Simulation summary

HSE06 + spin-orbit coupling gives Li2BaCd2Ge2 in R-3m an undoped Seebeck coefficient α at 600 K (scattering rate ∝ DOS) of -19 uV/K.

r2SCAN + spin-orbit coupling gives monoclinic La$_{3}$BiO$_{3}$ in C2/m (remark: The undoped crystal's own electrons and holes change the coefficient by 10 μV/K or more up to 10¹⁸ per cm³ at 600 K and up to 10¹⁹ at 900 K, and the second set's often at heavier doping and lower temperature too. Those values hang on the gap, and on giving electrons and holes the same relaxation time. r2SCAN usually makes a gap too narrow) an undoped Seebeck coefficient α at room temperature (scattering rate ∝ DOS) of 1039 uV/K.

HSE06 + spin-orbit coupling predicts that perovskite CaZrS3 in Pnma has an undoped Seebeck coefficient α at 900 K (scattering rate ∝ DOS) of 427 uV/K.

r2SCAN + spin-orbit coupling predicts that tetragonal BaMgAsF in P4/nmm has an undoped Seebeck coefficient α at 900 K (scattering rate ∝ DOS) of -971 uV/K.

HSE06 + spin-orbit coupling predicts that trigonal ordered In$_{0.25}$Ga$_{0.75}$N in P3m1 has an undoped Seebeck coefficient α at 900 K (scattering rate ∝ DOS) of -1013 uV/K.

r2SCAN + spin-orbit coupling gives trigonal SrZn$_{2}$As$_{2}$ in P-3m1 (remark: The undoped crystal's own electrons and holes change the coefficient by 10 μV/K or more up to 10¹⁹ per cm³ at 900 K, and the second set's often at heavier doping and lower temperature too. Those values hang on the gap, and on giving electrons and holes the same relaxation time. r2SCAN usually makes a gap too narrow. HSE06 gives these bands a gap of 1.05 eV) an undoped Seebeck coefficient α at room temperature (scattering rate ∝ DOS) of -6 uV/K.

HSE06 + spin-orbit coupling predicts that Ba3SrBi2O9 in P-3m1 has an undoped Seebeck coefficient α at 900 K (scattering rate ∝ DOS) of -764 uV/K.

r2SCAN + spin-orbit coupling predicts that rhombohedral ordered Mg$_{0.2}$Cd$_{0.8}$Se in R3m has an undoped Seebeck coefficient α at 600 K (scattering rate ∝ DOS) of -1023 uV/K.

r2SCAN + spin-orbit coupling gives tetragonal ordered BeTe$_{0.6}$Se$_{0.4}$ in I-4m2 an undoped Seebeck coefficient α at 900 K (scattering rate ∝ DOS) of -111 uV/K.

HSE06 + spin-orbit coupling gives YSc3S6 in P21/m an undoped Seebeck coefficient α at 900 K (scattering rate ∝ DOS) of 12 uV/K.

HSE06 + spin-orbit coupling predicts that rhombohedral ordered CdTe$_{0.8}$S$_{0.2}$ in R3m has an undoped Seebeck coefficient α at 600 K (scattering rate ∝ DOS) of -670 uV/K and an undoped Seebeck coefficient α at 900 K (scattering rate ∝ DOS) of -463 uV/K.

r2SCAN + spin-orbit coupling predicts that 2H-AgGaO$_{2}$ in P6$_{3}$/mmc (remark: The undoped crystal's own electrons and holes change the coefficient by 10 μV/K or more up to 10¹⁸ per cm³ at 900 K, and the second set's often at heavier doping and lower temperature too. Those values hang on the gap, and on giving electrons and holes the same relaxation time. r2SCAN usually makes a gap too narrow. HSE06 gives these bands a gap of 2.05 eV) has an undoped Seebeck coefficient α at 600 K (scattering rate ∝ DOS) of -903 uV/K.

HSE06 + spin-orbit coupling gives monoclinic ordered SnTe$_{0.2}$S$_{0.8}$ in C2/m an undoped Seebeck coefficient α at room temperature (scattering rate ∝ DOS) of 20 uV/K and an undoped Seebeck coefficient α at 600 K (scattering rate ∝ DOS) of 29 uV/K.

r2SCAN + spin-orbit coupling predicts that hexagonal La$_{5}$Pb$_{3}$P in P6$_{3}$/mcm (remark: The undoped crystal's own electrons and holes change the coefficient by 10 μV/K or more up to 10²⁰ per cm³ at 300 K, up to 10²¹ at 600 K and up to 10²¹ at 900 K, and the second set's often at heavier doping and lower temperature too. Those values, of which some even have their sign reversed, hang on the gap, and on giving electrons and holes the same relaxation time. r2SCAN can close a real gap) has an undoped Seebeck coefficient α at room temperature (scattering rate ∝ DOS) of -7 uV/K, an undoped Seebeck coefficient α at 600 K (scattering rate ∝ DOS) of 3 uV/K and an undoped Seebeck coefficient α at 900 K (scattering rate ∝ DOS) of -7 uV/K.

HSE06 + spin-orbit coupling predicts that orthorhombic Sr$_{3}$In$_{5}$ in Cmcm has an undoped Seebeck coefficient α at room temperature (scattering rate ∝ DOS) of 0 uV/K, an undoped Seebeck coefficient α at 600 K (scattering rate ∝ DOS) of 4 uV/K and an undoped Seebeck coefficient α at 900 K (scattering rate ∝ DOS) of 9 uV/K.

r2SCAN + spin-orbit coupling predicts that Bi4GeTe6S in P-3m1 (remark: The undoped crystal's own electrons and holes change the coefficient by 10 μV/K or more up to 10¹⁹ per cm³ at 300 K, up to 10²⁰ at 600 K and up to 10²⁰ at 900 K, and the second set's often at heavier doping and lower temperature too. Those values, of which some even have their sign reversed, hang on the gap, and on giving electrons and holes the same relaxation time. r2SCAN can close a real gap. HSE06 gives these bands a gap of 0.06 eV) has an undoped Seebeck coefficient α at room temperature (scattering rate ∝ DOS) of -24 uV/K, an undoped Seebeck coefficient α at 600 K (scattering rate ∝ DOS) of -57 uV/K and an undoped Seebeck coefficient α at 900 K (scattering rate ∝ DOS) of -59 uV/K.

HSE06 + spin-orbit coupling gives tetragonal BaZrN$_{2}$ in P4/nmm an undoped Seebeck coefficient α at 900 K (scattering rate ∝ DOS) of -1004 uV/K.

HSE06 + spin-orbit coupling predicts that monoclinic In$_{2}$Se$_{5}$ in Cc has an undoped Seebeck coefficient α at 900 K (scattering rate ∝ DOS) of -1031 uV/K.

HSE06 + spin-orbit coupling predicts that orthorhombic Cd$_{4}$OS$_{3}$ in Pmn2$_{1}$ has an undoped Seebeck coefficient α at 900 K (scattering rate ∝ DOS) of -974 uV/K.

r2SCAN + spin-orbit coupling gives trigonal SiAs$_{4}$Te$_{7}$ in P-3m1 (remark: The undoped crystal's own electrons and holes change the coefficient by 10 μV/K or more up to 10¹⁹ per cm³ at 300 K, up to 10²⁰ at 600 K and up to 10²⁰ at 900 K, and the second set's often at heavier doping and lower temperature too. Those values, of which some even have their sign reversed, hang on the gap, and on giving electrons and holes the same relaxation time. r2SCAN usually makes a gap too narrow. HSE06 gives these bands a gap of 0.17 eV) an undoped Seebeck coefficient α at room temperature (scattering rate ∝ DOS) of -31 uV/K, an undoped Seebeck coefficient α at 600 K (scattering rate ∝ DOS) of -19 uV/K and an undoped Seebeck coefficient α at 900 K (scattering rate ∝ DOS) of -26 uV/K.

HSE06 + spin-orbit coupling gives Nb5Ga13 in Cmmm an undoped Seebeck coefficient α at 600 K (scattering rate ∝ DOS) of -4 uV/K and an undoped Seebeck coefficient α at 900 K (scattering rate ∝ DOS) of 0 uV/K.

HSE06 + spin-orbit coupling predicts that rhombohedral GeTe has an undoped Seebeck coefficient α at room temperature (scattering rate ∝ DOS) of -405 uV/K, an undoped Seebeck coefficient α at 600 K (scattering rate ∝ DOS) of -151 uV/K and an undoped Seebeck coefficient α at 900 K (scattering rate ∝ DOS) of -43 uV/K.

r2SCAN + spin-orbit coupling gives tetragonal La$_{2}$Zr$_{2}$O$_{5}$Se$_{2}$ in I4/mmm an undoped Seebeck coefficient α at 900 K (scattering rate ∝ DOS) of 451 uV/K.

HSE06 + spin-orbit coupling predicts that half-Heusler VCoSn has an undoped Seebeck coefficient α at 600 K (scattering rate ∝ DOS) of -734 uV/K and an undoped Seebeck coefficient α at 900 K (scattering rate ∝ DOS) of -530 uV/K.

HSE06 + spin-orbit coupling gives tetragonal AgCuHgSiS$_{4}$ in I-4 an undoped Seebeck coefficient α at 900 K (scattering rate ∝ DOS) of -782 uV/K.

HSE06 + spin-orbit coupling gives orthorhombic Cu$_{2}$SnO$_{3}$ in Imm2 an undoped Seebeck coefficient α at room temperature (scattering rate ∝ DOS) of -103 uV/K, an undoped Seebeck coefficient α at 600 K (scattering rate ∝ DOS) of -86 uV/K and an undoped Seebeck coefficient α at 900 K (scattering rate ∝ DOS) of -80 uV/K.

HSE06 + spin-orbit coupling predicts that monoclinic ordered Sr$_{3}$Sb$_{0.5}$P$_{1.5}$ in P2$_{1}$/m has an undoped Seebeck coefficient α at 600 K (scattering rate ∝ DOS) of -1029 uV/K.

HSE06 + spin-orbit coupling predicts that rhombohedral CdO in R3m has an undoped Seebeck coefficient α at 600 K (scattering rate ∝ DOS) of -853 uV/K and an undoped Seebeck coefficient α at 900 K (scattering rate ∝ DOS) of -554 uV/K.

r2SCAN + spin-orbit coupling gives MgOs3B4 in Cmcm (remark: The undoped crystal's own electrons and holes change the coefficient by 10 μV/K or more up to 10²¹ per cm³ at 300 K, up to 10²¹ at 600 K and up to 10²¹ at 900 K, and the second set's often at heavier doping and lower temperature too. Those values, of which some even have their sign reversed, hang on the overlap, and on giving electrons and holes the same relaxation time. r2SCAN can close a real gap. HSE06 gives these bands no gap) an undoped Seebeck coefficient α at room temperature (scattering rate ∝ DOS) of -3 uV/K, an undoped Seebeck coefficient α at 600 K (scattering rate ∝ DOS) of -6 uV/K and an undoped Seebeck coefficient α at 900 K (scattering rate ∝ DOS) of -8 uV/K.

r2SCAN + spin-orbit coupling predicts that monoclinic BiTeSe$_{3}$ in P2$_{1}$/m (remark: The undoped crystal's own electrons and holes change the coefficient by 10 μV/K or more up to 10²¹ per cm³ at 300 K, up to 10²¹ at 600 K and up to 10²¹ at 900 K, and the second set's often at heavier doping and lower temperature too. Those values, of which some even have their sign reversed, hang on the overlap, and on giving electrons and holes the same relaxation time. r2SCAN can close a real gap. HSE06 gives these bands no gap) has an undoped Seebeck coefficient α at room temperature (scattering rate ∝ DOS) of 12 uV/K and an undoped Seebeck coefficient α at 600 K (scattering rate ∝ DOS) of 13 uV/K.

HSE06 + spin-orbit coupling gives K2P3 in Fmmm an undoped Seebeck coefficient α at 600 K (scattering rate ∝ DOS) of 24 uV/K and an undoped Seebeck coefficient α at 900 K (scattering rate ∝ DOS) of 221 uV/K.

HSE06 + spin-orbit coupling predicts that orthorhombic Cu$_{2}$O$_{3}$ in Fdd2 has an undoped Seebeck coefficient α at 900 K (scattering rate ∝ DOS) of -870 uV/K.